| Formula | System | Functional | Remark | Harmonic wavenumber [cm⁻¹] |
|---|---|---|---|---|
| hydroxylated (101) face of α-cristobalite SiO2 with 4.9 OH nm⁻² present as single silanols | band of the torsion of OH bonded to Si (one mode per cell) at the reacting site after the step O-SiMe3* + Sn(NMe2)4 → O-Sn(NMe2)3* + SiMe3(NMe2) (earlier: SiMe3(NMe2) binds at O-H and loses NMe2 as HNMe2), simulation cell of 1.6 nm² | rev-vdW-DF2 | such values missed their lab check in r2SCAN+rVV10; the product may have lower forms | 777 |